DFT results

Ag2Ge3 (space group P63/mmc) was studied in rVV10, where its formation energy equals 0.28 eV per atom.

NbWRuCo5 (space group Pmm2) was studied in MACE-MPA-0 (machine-learned potential), where its formation energy equals -0.10 eV per atom.

IrZnF6 (space group R-3) was studied in BEEF-vdW (remark: doubtful: it includes the strain energy of another functional's geometry), where its formation energy equals -1.83 eV per atom.

MnRu2In3 (space group P4/mmm) was studied in r²SCAN, where its formation energy equals -0.01 eV per atom.

Within r²SCAN, CoCu4Si2S7 (space group C2) (remark: not the ground state) is found to have a formation energy of -0.59 eV per atom.

Ir2Cr (space group C2/m) was studied in r²SCAN+rVV10 (remark: doubtful: it includes the strain energy of another functional's geometry), where its formation energy equals -0.09 eV per atom.

Zn2CdSeTe2 (space group P3m1) was studied in PET-OMAD-S (machine-learned potential), where its formation energy equals -0.42 eV per atom.

Cd2SiGeP3Bi (space group P1) was studied in GGA-PBEsol, where its formation energy equals -0.02 eV per atom.

In5La4Se13 (space group Pbam) was studied in r²SCAN, where its formation energy equals -1.42 eV per atom.

Within SevenNet-0 (machine-learned potential), AuIrHf (space group Cmcm) is found to have a formation energy of -0.69 eV per atom.

Within MACE-MPA-0 (machine-learned potential), ordered Cd0.75Mg0.25S0.5Se0.5 (space group Cmmm) is found to have a formation energy of -0.68 eV per atom.

HfZr2Zn3 (space group I4/mmm) (I4/mmm order with 56% unlike pairs) was studied in PET-OMAD-S (machine-learned potential), where its formation energy equals -0.28 eV per atom.